First-principles data

ruthenium monosilicide in Pm3̄m, cubic, unsupported Ø 0.81 nm nanowire with [100] axial orientation, made, 12 atoms/cell, cell formula Ru₆Si₆; RPBE on rescaled r²SCAN geometries (remark: not checked against measurements); per-atom excess energy E_exc vs. bulk (0 K) 0.768 eV per atom; effective surface energy γ_eff at 0 K (excess energy per nominal area) 1.96 J m⁻²
rhodium aluminide in Pm3̄m, cubic, free-standing (110) nanofilm (thickness 1.05 nm), 5-atomic-layer-thick film; RPBE on rescaled r²SCAN geometries (remark: not checked against measurements); per-atom excess energy E_exc vs. bulk (0 K) 0.264 eV per atom; effective surface energy γ_eff at 0 K (excess energy per nominal area) 1.64 J m⁻²